First-principles data

HSE06 with spin–orbit coupling predicts that the GaAs0.5Sb0.5/In0.1875Al0.8125As heterojunction (substrate: GaAs0.6875Sb0.3125(001)) has a CBO (In0.1875Al0.8125As relative to GaAs0.5Sb0.5) of 0.156 eV, a VBO (GaAs0.5Sb0.5 relative to In0.1875Al0.8125As) of 0.936 eV, a computed E_g(GaAs0.5Sb0.5) of 0.804 eV and a computed E_g(In0.1875Al0.8125As) of 1.90 eV. HSE06 with spin–orbit coupling predicts that the In0.75Ga0.25As/InP heterojunction (substrate: AlAs0.25Sb0.75(001)) has a CBO (InP relative to In0.75Ga0.25As) of 0.457 eV, a VBO (In0.75Ga0.25As relative to InP) of 0.318 eV, a computed E_g(In0.75Ga0.25As) of 0.319 eV and a computed E_g(InP) of 1.09 eV. HSE06 with spin–orbit coupling predicts that the Hg0.625Zn0.375S0.8125Te0.1875/Zn0.8125Cd0.1875Se heterojunction (substrate: Zn0.0625Cd0.9375S(001)) has a CBO (Zn0.8125Cd0.1875Se relative to Hg0.625Zn0.375S0.8125Te0.1875) of 0.925 eV, a VBO (Hg0.625Zn0.375S0.8125Te0.1875 relative to Zn0.8125Cd0.1875Se) of 0.160 eV, a computed E_g(Hg0.625Zn0.375S0.8125Te0.1875) of 0.883 eV and a computed E_g(Zn0.8125Cd0.1875Se) of 1.97 eV. HSE06 with spin–orbit coupling predicts that the Ge/GaAs0.75Sb0.25 heterojunction (substrate: In0.25Ga0.75As(110)) (remark: this method failed a lab check: barrier for electrons) has a CBO (GaAs0.75Sb0.25 relative to Ge) of 0.142 eV. HSE06 with spin–orbit coupling predicts that Si0.4375Ge0.5625/Si0.71875Ge0.28125 on Si0.75Ge0.25(001) has a CBO (Si0.71875Ge0.28125 relative to Si0.4375Ge0.5625) of -0.127 eV, a VBO (Si0.4375Ge0.5625 relative to Si0.71875Ge0.28125) of 0.289 eV, a computed E_g(Si0.4375Ge0.5625) of 0.854 eV and a computed E_g(Si0.71875Ge0.28125) of 1.02 eV. HSE06 with spin–orbit coupling predicts that the In0.9375Ga0.0625As/AlAs heterojunction (substrate: In0.49Ga0.51As(001)) has a CBO (AlAs relative to In0.9375Ga0.0625As) of 0.785 eV, a VBO (In0.9375Ga0.0625As relative to AlAs) of 0.539 eV, a computed E_g(In0.9375Ga0.0625As) of 0.348 eV and a computed E_g(AlAs) of 1.67 eV. HSE06 with spin–orbit coupling gives the Si0.84375Ge0.15625/Si0.875Sn0.125 heterojunction (substrate: Si0.75Ge0.25(001)) a CBO (Si0.875Sn0.125 relative to Si0.84375Ge0.15625) of -0.00275 eV, a VBO (Si0.84375Ge0.15625 relative to Si0.875Sn0.125) of -0.286 eV, a computed E_g(Si0.84375Ge0.15625) of 1.01 eV and a computed E_g(Si0.875Sn0.125) of 0.721 eV. HSE06 with spin–orbit coupling gives the In0.5Ga0.5As/Al0.5Ga0.5As heterojunction (substrate: AlAs(110)) a CBO (Al0.5Ga0.5As relative to In0.5Ga0.5As) of 0.677 eV, a VBO (In0.5Ga0.5As relative to Al0.5Ga0.5As) of 0.502 eV, a computed E_g(In0.5Ga0.5As) of 0.779 eV and a computed E_g(Al0.5Ga0.5As) of 1.96 eV.